compound & space group & functional & remark & E$_{surf}$ [J/m2] \\
\hline
LuMgGaO$_{4}$(10-17) slab & R3m, No. 160 & r2SCAN meta-GGA & may be polar & 1.65 \\
Si$_{2}$B$_{7}$P$_{7}$(10-11) slab & R3m, No. 160 & r2SCAN meta-GGA & may be polar & 1.90 \\